Simulation summary

## Al2B4As5P [Cm, No. 8]
DFT-r2SCAN results
energy of mixing from AlB2As3 and AlB2P3 in the P3m1 structure: 13.21 meV/atom